| crystal | case | method | remark | a$_{iso}$(²⁷Al) [MHz] | b(²⁷Al) = (A$_∥$ − A$_{iso}$)/2 [MHz] |
|---|---|---|---|---|---|
| corundum (aluminum(III) oxide) | V$_{\mathrm{O}}$–Ga$_{\mathrm{Al}}$, charge +1, spin 1/2, about C1 symmetry, nucleus: Al with 5 O at 1.78 to 1.96 Å, 2.88 Å from the atom with the most spin | r²SCAN on HSE06 geometries | this charge is never the stable one; the isotropic part lacks core polarization | 12.5 | 3.80 |